Computed values

Formula; Space group; Method; Remark; Total-energy difference E − E_I4/mmm [meV atom⁻¹]
niobium oxide (Nb2O5); P2/m, monoclinic; DFT-LDA; doubtful: it includes the strain energy of another functional's geometry; -156.6
Ta2O5; Pbam; DFT (PBE); doubtful: it includes the strain energy of another functional's geometry; -54.63